formula  system  method  remark  Ga 2p core-level shift (CLS) from the mean Ga binding energy in the pristine film [eV]
non-crystalline InGaZnO4  Ga atom (neighbours O at 1.92, 1.95, 1.98, 2.00 and 2.03 Å; H at 1.83 Å; nearest metal Zn at 2.85 Å; 1.83 Å from the defect) at interstitial H (charge -1; as H on metal; nearest metals Ga at 1.8 Å, In at 1.9 Å, Ga at 2.7 Å, Zn at 3.0 Å and In at 3.1 Å)  LAK ΔSCF on r2SCAN geometries  not checked against measurements; a learned potential made the glass; usually not the lowest form at this charge; without the cell's charged background, about 0.2 eV higher per unit of positive charge  -0.42